{"formula": "KMo3S3", "sg": "P63/m", "xc": "DFT (r2SCAN)", "volumetric mass density [g/cm3]": 4.68, "signed distance to the hull of all other phases (positive above) [meV per atom]": -85, "atomisation energy per atom [eV per atom]": 4.75}
{"formula": "AlB2-type MnB2", "xc": "DFT (r2SCAN)", "volumetric mass density [g/cm3]": 5.38, "signed distance to the hull of all other phases (positive above) [meV per atom]": 3, "atomisation energy per atom [eV per atom]": 5.54, "D(E_F) [per eV per atom]": 0.08, "experiment": "density 5.3 g/cm³"}
{"formula": "orthorhombic intermetallic Y4Co", "sg": "Fdd2", "xc": "DFT (r2SCAN)", "volumetric mass density [g/cm3]": 4.67, "signed distance to the hull of all other phases (positive above) [meV per atom]": 69, "atomisation energy per atom [eV per atom]": 4.22, "D(E_F) [per eV per atom]": 0.93}
{"formula": "tetragonal copper magnesium tin telluride (Cu2MgSnTe4)", "sg": "I-42m", "xc": "r2SCAN+rVV10", "volumetric mass density [g/cm3]": 5.49, "signed distance to the hull of all other phases (positive above) [meV per atom]": 28, "atomisation energy per atom [eV per atom]": 3.30}